Task: estimate the r2SCAN+rVV10 result for the (001) surface plane of NaCa3MnMo3O16 in P-4 (remark: from the mean of two faces 0.4 eV apart).
Answer: semilocal ionisation energy 7.55 eV and semilocal electron affinity 6.26 eV

Q: What does r2SCAN+rVV10 give for the (010) surface plane of LiIn2AsTeSe in Imm2 (against: TiO2)?
A: The semilocal ionisation energy is 5.29 eV and the semilocal electron affinity is 4.55 eV.

Q: What does r2SCAN+rVV10 give for the (110) surface plane of Cs2AgYF6 in Fm-3m (against: InP) (remark: about 1.4 eV less on a face of like energy)?
A: The semilocal ionisation energy is 5.88 eV and the semilocal electron affinity is 2.08 eV.

Task: estimate the DFT (r2SCAN) result for the (110) surface plane of ordered Ba0.5Sr0.5AlGeN3 in Pmc21 (against: GaN) (remark: about 0.9 eV more on a face of like energy).
Answer: semilocal ionisation energy 2.66 eV and semilocal electron affinity 0.08 eV

Q: What does r2SCAN+rVV10 give for the (001) surface plane of HgBeO2 in P21?
A: The semilocal ionisation energy is 6.94 eV and the semilocal electron affinity is 5.43 eV.

Task: estimate the r2SCAN+rVV10 result for the (100) surface plane of Ba2BeAlO3N in C2/m.
Answer: semilocal ionisation energy 1.32 eV and semilocal electron affinity -1.40 eV

Task: estimate the r2SCAN+rVV10 result for the (10-12) surface plane of InAlTeO6 in P-31c (remark: about 1.0 eV less on a face of like energy).
Answer: semilocal ionisation energy 8.37 eV and semilocal electron affinity 5.50 eV

Q: What does DFT (r2SCAN) give for the (10-10) surface plane of wurtzite AlAs in P63mc?
A: The semilocal ionisation energy is 5.54 eV and the semilocal electron affinity is 3.42 eV.
Measurements on AlAs (F-43m) find an ionisation energy of 6 eV. Measurements on AlAs (zincblende, F-43m) find an electron affinity of 3.5 eV (298 K).

Q: What does DFT (r2SCAN) give for the (010) surface plane of orthorhombic Ba2SiO4?
A: The semilocal ionisation energy is 5.48 eV and the semilocal electron affinity is 0.08 eV.

Q: What does r2SCAN+U+rVV10 give for the (0001) surface plane of NiTcAsO7 in P-3?
A: The semilocal ionisation energy is 8.99 eV and the semilocal electron affinity is 5.75 eV.

Task: estimate the r2SCAN+rVV10 result for the (0001) surface plane of Pb2Hf2Ge11O30 in P-31m (remark: about 1.6 eV less on a face of like energy).
Answer: semilocal ionisation energy 9.85 eV and semilocal electron affinity 8.26 eV

Task: estimate the r2SCAN+rVV10 result for the (102) surface of PbGe4O10 in Pnnm (remark: about 0.4 eV less on a face of like energy).
Answer: semilocal ionisation energy 8.15 eV and semilocal electron affinity 6.86 eV

Q: What does r2SCAN+rVV10 give for the (100) surface of MgZnO2 in Pna21 (remark: about 0.3 eV more on a face of like energy)?
A: The semilocal ionisation energy is 6.12 eV and the semilocal electron affinity is 3.43 eV.

Q: What does DFT (r2SCAN) give for the (110) surface plane of K4BaTeBr4 in I4/m (remark: about 0.3 eV more on a face of like energy)?
A: The semilocal ionisation energy is 3.86 eV and the semilocal electron affinity is 1.11 eV.

Q: What does r2SCAN+rVV10 give for the (001) surface plane of Lu5Bi3S12 in P21/m?
A: The semilocal ionisation energy is 7.00 eV and the semilocal electron affinity is 4.89 eV.

Q: What does r2SCAN+rVV10 give for the (001) surface plane of Ag2WS4 in I-42m (against: water)?
A: The semilocal ionisation energy is 5.85 eV and the semilocal electron affinity is 4.44 eV.